clean GaN(10-10) surface, Si atom (in C3H9Si; bonded to 3 C, and to N of the surface) of the adsorbed product of the step SiMe3(NMe2) → SiMe3* + NMe2*, coverage 1.01 per nm²
functional: PBEsol ΔSCF on r²SCAN+rVV10 geometries
remark: not checked against measurements; the product may have lower forms
Si 2p3/2 binding energy shift with respect to Si bound to one N and 3 C in gaseous (dimethylamino)trimethylsilane: -0.40 eV

clean α-Al2O3(0001) slab, Si atom (in C2H6FSi; bonded to F and 2 C, and to O of the surface) of reacted SiMe3F (split into C2H6FSi (on Al and O) and CH3 (on Al)), coverage 0.73 per nm²
functional: HSE06 ΔSCF on r²SCAN+rVV10 geometries
remark: not checked against measurements; other products may be lower
core-level Si 2p3/2 binding-energy shift (relative to Si bonded to F and 3 C in gaseous SiMe3F): 0.63 eV

pristine Ru(0001), Si atom (bonded to 3 Ru of the surface) of the adsorbed product of the step SiH2Cl* → SiH2* + Cl* (earlier: SiH2Cl2 dissociates at its bond to Cl), coverage 0.99 per nm²
functional: RPBE ΔSCF on r²SCAN+rVV10 geometries
remark: not checked against measurements; two H had left the Si atom beforehand, which the equation doesn't show; the product may have lower forms
work-function-corrected Si 2p3/2 BE shift (adsorbate-free surface Φ added) relative to Si coordinated by 2 H and 2 Cl in gas-phase SiH2Cl2: -5.35 eV

hydroxylated m-HfO2(-111) with terminal and bridging OH coverages of 2.3 and 2.3 nm⁻², Si atom (bonded to 3 H, and to O of the surface) of intact adsorbed SiH4, coverage 0.76 per nm²
functional: r²SCAN ΔSCF on r²SCAN+rVV10 geometries
remark: not checked against measurements
Si 2p3/2 XPS peak shift in binding energy, referenced to Si with 4 bonded H neighbours in SiH4 vapour: -1.13 eV
initial-state component of the Si 2p3/2 binding energy shift with respect to Si coordinated by 4 H atoms in gaseous SiH4: 0.72 eV
Si 2p3/2 final-state shift (screening part only) vs. Si bonded to 4 H in SiH4(g): -1.85 eV

bare amorphous InGaZnO4, Si atom (bonded to N and 3 C) of intact adsorbed SiMe3(NMe2), coverage 0.86 per nm²
functional: r²SCAN ΔSCF on r²SCAN+rVV10 geometries
remark: not checked against measurements; one small patch, and a learned potential made the glass
Si 2p3/2 binding energy shift with respect to Si bound to one N and 3 C in gaseous (dimethylamino)trimethylsilane: 0.89 eV
initial-state part of the Si 2p3/2 shift (relative to Si bonded to N and 3 C in gaseous SiMe3(NMe2)): 1.88 eV
final-state (screening) part of the Si 2p3/2 shift (relative to Si bonded to N and 3 C in gaseous SiMe3(NMe2)): -0.99 eV

bare CoSi2(111), ending in a Si-Co-Si trilayer, Si atom (bonded to O and 3 C) of intact adsorbed SiMe3(OMe), coverage 0.91 per nm²
functional: RPBE ΔSCF on r²SCAN+rVV10 geometries
remark: not checked against measurements; the hole is probably overscreened in this small cell
core-level Si 2p3/2 binding-energy shift (relative to Si bonded to O and 3 C in gaseous SiMe3(OMe), after adding the adsorbate-free surface's work function): 0.38 eV

bare C54-phase TiSi2(001), Si atom (bonded to 3 H, and to Si and Ti of the surface) of intact adsorbed Si2H6, coverage 0.64 per nm²
functional: r²SCAN ΔSCF on r²SCAN+rVV10 geometries
remark: not checked against measurements; the thin slab distorts; the surface is metastable, as it has a lower form; partly dissociated, with a bond stretched by over 18%; at best metastable, as a reacted form is lower
Si 2p3/2 core-level shift relative to Si bonded to 3 H and one Si in gas-phase Si2H6 after adding the work function of the adsorbate-free surface: -2.87 eV
initial-state component of the Si 2p3/2 binding-energy shift with respect to Si bonded to 3 H and another Si in the free Si2H6 molecule (vacuum-referenced by adding the adsorbate-free surface's work function): 0.18 eV
ΔBE_final-state(Si 2p3/2) relative to Si bonded to 3 H and Si in Si2H6(g) after adding Φ of the adsorbate-free surface: -3.05 eV

ZnO(0001) (wurtzite, hydroxylated, 5.6 bridging OH/nm²), Si atom (in ClH2Si; bonded to 2 H and Cl, and to O of the surface) of the adsorbed product of the step O-H* + SiH2Cl2 → O-SiH2Cl* + HCl, coverage 0.92 per nm²
functional: r²SCAN ΔSCF on r²SCAN+rVV10 geometries
remark: not checked against measurements; the slab has an unscreened polarization field; the product may have lower forms
E_B(Si 2p3/2) − E_B(Si 2p3/2, Si bonded to 2 H and 2 Cl in SiH2Cl2 gas): -3.42 eV
initial-state term of the Si 2p3/2 BE shift against Si with bonds to 2 H and 2 Cl in SiH2Cl2 vapour: -2.16 eV
final-state (relaxation) contribution to the Si 2p3/2 binding-energy shift vs Si bound to 2 H and 2 Cl in gaseous SiH2Cl2: -1.26 eV

bare RuAl(110), Si atom (bonded to 2 H and 2 N, and to 2 Ru of the surface) of intact adsorbed SiH2(NMe2)2, coverage 1.00 per nm²
functional: PBEsol ΔSCF on r²SCAN+rVV10 geometries
remark: not checked against measurements; at best metastable, as a reacted form is lower
core-level Si 2p3/2 binding-energy shift (relative to Si bonded to 2 H and 2 N in gaseous SiH2(NMe2)2, after adding the adsorbate-free surface's work function): -1.48 eV

clean TiN(100) surface, Si atom (bonded to 4 Cl, and to N of the surface) of intact adsorbed SiCl4, coverage 0.86 per nm²
functional: PBEsol ΔSCF on r²SCAN+rVV10 geometries
remark: not checked against measurements; at best metastable, as a reacted form is lower
E_B(Si 2p3/2) + Φ(adsorbate-free surface) − E_B(Si 2p3/2 of Si bonded to 4 Cl in gas-phase SiCl4): -5.19 eV

Ir(111), with a quarter layer of O in fcc hollows (2×2), Si atom (bonded to O and 3 C) of intact adsorbed SiMe3(OMe), coverage 0.98 per nm²
functional: PBEsol ΔSCF on r²SCAN+rVV10 geometries
remark: not checked against measurements; a bond of the surface opens
core-level Si 2p3/2 binding-energy shift (relative to Si bonded to O and 3 C in gaseous SiMe3(OMe), after adding the adsorbate-free surface's work function): -0.05 eV

pristine Cu(111), Si atom (in ClH2Si; bonded to 2 H and Cl, and to 3 Cu of the surface) of the adsorbed product of the step SiH2Cl2 → SiH2Cl* + Cl*, coverage 1.14 per nm²
functional: RPBE ΔSCF on r²SCAN+rVV10 geometries
remark: not checked against measurements; the product may have lower forms
work-function-corrected Si 2p3/2 BE shift (adsorbate-free surface Φ added) relative to Si coordinated by 2 H and 2 Cl in gas-phase SiH2Cl2: -3.81 eV